{"formula": "RhPt4Cu7", "sg": "P-3m1, no. 164", "case": "aluminum on the platinum site (site 2 of 2), Al doping level: 25%", "xc": "LDA", "density of states within about 0.4 eV of the Fermi level [states/eV per atom]": 0.565}